Calculated properties

crystal, space group, functional, G0W0 correction to the HSE06 band gap [eV]
Ag4 Hg3 Se9 Sn2, #1, derived from G0W0@HSE06, 0.26